formula & case & theory & remark & Bader charge of the attacked Se [e] & Bader charge of the leaving Se [e] & Bader charge of the molecule's S [e] & Bader charge of the transferred H [e] \\
\hline
GeSe₂ (amorphous) & reaction Se-Se + H2S → Se-SH + H-Se of one molecule with one Se-Se bond, at one 2.36 Å bond picked as typical, with the attacked Se bonded to 1 Ge and 1 Se, and the leaving Se to 1 Se and 1 Ge at an angle of 101° to the bond, with the molecule beside it, before it reacts & r2SCAN+rVV10 & a learned potential made the glass & -0.22 & -0.24 & 0.05 & -0.01 \\